DFT results

gas-phase reaction Ir(hfac)(C2H4)2 + H2 → IrH(C2H4)2 + Hhfac, hfac: hexafluoroacetylacetonato / ωB97M-V//PBE0-D3(BJ) (remark: not checked against measurements) / enthalpy of reaction at 298 K: 151.0 kJ/mol / ΔGr at 298 K and 1 bar: 122 kJ/mol / ΔGr at 500 K and 1 bar: 101 kJ/mol / ΔGr at 700 K and 1 bar: 81 kJ/mol
addition RuO4(g) + CH3OH(g) → RuO3(CH3O)(OH)(g) / PBE0-D3(BJ)//ωB97X-D3(BJ) (remark: not checked against measurements; a species has a lower, rearranged form) / ΔH_rxn at 298 K: 82.8 kJ/mol
the gas-phase reaction SiCl(CH3)3 + cyclo[NHSiH2NHSiH2] → Si(CH3)3(NHSiH2NHSiH2Cl), second reactant: a molecular model of a silazane ring of two Si; surface modeled: silicon nitride / CCSD(T)//ωB97X-D3(BJ) (remark: not checked against measurements; a structure keeps a stray imaginary mode) / ΔH_rxn at 298 K: -95.6 kJ/mol
the gas-phase reaction VBr4 + H2O → VBr3(OH) + HBr / CCSD(T)//PBE0-D3(BJ) (remark: not checked against measurements) / enthalpy of reaction at 298 K: 15.7 kJ/mol
gas-phase reaction SiH3N(C(CH3)(NCH(CH3)2))(CH(CH3)2) → SiHN(C(CH3)(NCH(CH3)2))(CH(CH3)2) + H2 / RPBE//PBE0-D3(BJ) (remark: not checked against measurements) / enthalpy of reaction at 298 K: 77.9 kJ/mol
gas-phase reaction Te(SiMe3)2 + H2O → Te(SiMe3)(OH) + SiHMe3 / PBE0-D3(BJ) (remark: not checked against measurements) / enthalpy of reaction at 298 K: 149.8 kJ/mol / ΔS(298 K, 1 bar) for the reaction: 37 J/(mol K)
gas-phase ligand exchange between CrO2Cl2 and AlH3 to form CrH(O)2Cl and AlH2Cl / CCSD(T)//ωB97X-D3(BJ) (remark: not checked against measurements; a species has a lower, rearranged form) / ΔH_rxn at 298 K: -81.2 kJ/mol
gas-phase reaction W(OEt)6 + H2O → W(OH)(OEt)5 + EtOH / PBE0-D3(BJ) (remark: not checked against measurements) / enthalpy of reaction at 298 K: 14.5 kJ/mol / ΔS(298 K, 1 bar) for the reaction: 36 J/(mol K)
protonolysis reaction SiBr4(g) + N2H4(g) → SiBr3NHNH2(g) + HBr(g) / ωB97M-V//ωB97X-D3(BJ) / ΔH_rxn at 298 K: 1.7 kJ/mol / reaction Gibbs free energy (T = 100 °C, p = 1 bar): -0.3 kJ/mol / reaction Gibbs free energy (T = 200 °C, p = 1 bar): -0.9 kJ/mol / reaction Gibbs free energy (T = 300 °C, p = 1 bar): -1.7 kJ/mol / reaction Gibbs free energy (T = 400 °C, p = 1 bar): -2.6 kJ/mol
gas-phase reaction WOBr3 → WBr3 + O / ωB97M-V//PBE0-D3(BJ) (remark: not checked against measurements) / enthalpy of reaction at 298 K: 656.5 kJ/mol
gas-phase reaction Ti(OEt)4 → TiH(OEt)3 + MeCHO / ωB97M-V//PBE0-D3(BJ) (remark: not checked against measurements) / enthalpy of reaction at 298 K: 202.4 kJ/mol / ΔGr at 298 K and 1 bar: 151 kJ/mol / ΔGr at 500 K and 1 bar: 113 kJ/mol / ΔGr at 700 K and 1 bar: 74 kJ/mol
gas-phase reaction PH2(NHMe) → PH + MeNH2 / r²SCAN-D4//PBE0-D3(BJ) (remark: not checked against measurements) / enthalpy of reaction at 298 K: 202.0 kJ/mol
gas-phase reaction W(O)HBr3 → WOBr2 + HBr / r²SCAN-D4//PBE0-D3(BJ) (remark: not checked against measurements; a ground state's spin is unsure) / enthalpy of reaction at 298 K: 181.4 kJ/mol
the gas-phase reaction Se(vinyl)2 → SeH(vinyl) + C2H2 / ωB97M(2)//PBE0-D3(BJ) (remark: not checked against measurements) / enthalpy of reaction at 298 K: 143.5 kJ/mol
gas-phase silylation WH2Cp2 + SiH4 → WH2(SiH3)Cp + CpH / PBE0-D3(BJ)//ωB97X-D3(BJ) (remark: not checked against measurements; a ground state's spin is unsure; strong spin-orbit coupling is left out) / ΔH_rxn at 298 K: 298.4 kJ/mol
gas-phase reaction Hf(CH3)2Cp2 + cyclo[OSiH2OSiH2] → Hf(OSiH2OSiH2CH3)(CH3)Cp2, second reactant: a molecular model of a siloxane ring of two Si; surface modeled: silica / ωB97M-V//ωB97X-D3(BJ) (remark: not checked against measurements) / ΔH_rxn at 298 K: -216.9 kJ/mol / reaction Gibbs free energy (T = 100 °C, p = 1 bar): -156.7 kJ/mol / reaction Gibbs free energy (T = 200 °C, p = 1 bar): -138.9 kJ/mol / reaction Gibbs free energy (T = 300 °C, p = 1 bar): -121.0 kJ/mol / reaction Gibbs free energy (T = 400 °C, p = 1 bar): -102.9 kJ/mol